β-ZrNBr, absolute temperature 300 K / r²SCAN+rVV10 / median mean free path of heat-carrying phonons: 53 nm / median phonon group velocity (heat-carrying modes): 2.8 km/s / τ$_{median}$ of heat-conducting phonons: 16 ps